formula, case, theory, remark, Si-H bond length in the transition state (breaking bond) [Å], H···Cl distance in the TS geometry (bond making) [Å], "ν‡ (magnitude of the imaginary frequency, fixed slab) [cm⁻¹]", Bader charge on the adsorbate in the transition state (net) [e], zero-point energy correction to the forward activation energy [eV]
reaction Si3H8* + Cl* → SiH3SiH2SiH2* + HCl* on Si-terminated C54-TiSi2(111) precovered with 10.3 Cl per nm², slab cell with a surface area of 1.36 nm², rev-vdW-DF2, "the layer has a lower arrangement that the search missed; the barrier may be too high, as the path starts above the reactants' lowest state; the surface itself rearranges; may include a further rebuilding of the surface", 1.84, 1.53, 629, -0.26, -0.09